First-principles data

NaAgF2 (space group P4/mmm)
functional: DFT-PBEsol
bulk modulus: 62 GPa

SiWO4 (space group Cmmm)
functional: PET-MAD-S 1.6 (machine-learned potential)
bulk modulus: 300 GPa

InGa3AlP5 (space group R3m)
functional: DFT-PBEsol
bulk modulus: 80 GPa

Ba2LaAg5O6 (space group C2/m)
functional: MACE-MPA-0 (machine-learned potential)
bulk modulus: 72 GPa

Mg3ZnSi2O8 (space group R-3m)
functional: MACE-MPA-0 (machine-learned potential)
bulk modulus: 165 GPa

Lu4PN3 (space group Pm-3m)
functional: PET-MAD-S 1.6 (machine-learned potential)
bulk modulus: 141 GPa

nickel
functional: WC
bulk modulus: 212 GPa
lab value: bulk modulus = 190 GPa (adiabatic)

NiCuIn2 (space group P2/m)
functional: MACE-MPA-0 (machine-learned potential)
bulk modulus: 83 GPa

Pb2NbRuO6 (space group P4/mmm)
functional: SevenNet-l3i5 (machine-learned potential)
bulk modulus: 162 GPa

ScSi2TaO8 (space group I-4m2)
functional: DFT (LDA)
bulk modulus: 247 GPa

Al3Ga2P3As2 (space group R3m)
functional: PET-OMat-S (machine-learned potential)
bulk modulus: 73 GPa

SnSrNb2O6 (space group P4/mmm)
functional: MACE-MPA-0 (machine-learned potential)
bulk modulus: 184 GPa

L12-ordered Fe3Pd
functional: DFT-PBEsol
bulk modulus: 194 GPa

LiAgIn2Se4 (space group I-4)
functional: PET-OMAD-S (machine-learned potential)
bulk modulus: 40 GPa

nickel selenide (space group Fm-3m)
functional: PET-OMAD-S (machine-learned potential)
bulk modulus: 129 GPa

PbGe3 (space group P63mc)
functional: PET-MAD-S 1.6 (machine-learned potential)
bulk modulus: 52 GPa

Co3PtSi8 (space group Cmmm)
functional: SevenNet-l3i5 (machine-learned potential)
bulk modulus: 163 GPa

Nb6PbSn (space group Pm-3)
functional: PET-OMAD-S (machine-learned potential)
bulk modulus: 152 GPa

fcc lanthanum (space group Fm-3m)
functional: DFT-PBEsol
bulk modulus: 28 GPa
lab value: bulk modulus = 24.8 GPa (fcc)

Ru2Al9 (space group P21/c)
functional: SevenNet-0 (machine-learned potential)
bulk modulus: 74 GPa

L21-TiNi2Al
functional: RPBE
bulk modulus: 152 GPa

Sr2SiN2Cl2 (space group C2/m)
functional: DFT-PBE
bulk modulus: 38 GPa

Co2PtNi2 (space group R-3m)
functional: EAM (force field)
bulk modulus: 176 GPa

Li2TaPO6 (space group R3)
functional: MACE-MPA-0 (machine-learned potential)
bulk modulus: 157 GPa

beta-molybdenum disilicide
functional: DFT-PBEsol
bulk modulus: 221 GPa
lab value: MoSi2 (tetragonal, I4/mmm): bulk modulus = 191.8 GPa (sample density 5.991 g/cm3, about 96% dense)

rock-salt hafnium nitride
functional: DFT-PBE
bulk modulus: 272 GPa
lab value: bulk modulus = 306 GPa (rock salt, from single-crystal elastic constants)

Li3Ga (space group Fm-3m)
functional: DFT-PBE
bulk modulus: 27 GPa

Y6AlGaC2 (space group Fm-3m)
functional: DFT-PBEsol
bulk modulus: 83 GPa

aluminum antimonide
functional: DFT (LDA)
bulk modulus: 56 GPa
lab value: bulk modulus = 58.2 GPa (zincblende)

CoRuAl2 (space group Fm-3m)
functional: DFT-r2SCAN
bulk modulus: 208 GPa

SiGe (space group Pmc21)
functional: AM05
bulk modulus: 80 GPa

wurtzite indium antimonide
functional: DFT-PBE
bulk modulus: 36 GPa
lab value: InSb (zincblende, F-43m): bulk modulus = 47.4 GPa